Simulation summary

[PBE0+D3(BJ)-ATM] BiSbTeSe2 in R3m (remark: doubtful: it includes the strain energy of another functional's geometry): alloy formation enthalpy from the R3m parent compounds BiSbTe3 and BiSbSe3 = -22.45 meV atom⁻¹
[LDA] Bi2Sb2Te3Se3 in Pm (remark: doubtful: it includes the strain energy of another functional's geometry): alloy formation enthalpy from the R3m parent compounds BiSbTe3 and BiSbSe3 = 16.63 meV atom⁻¹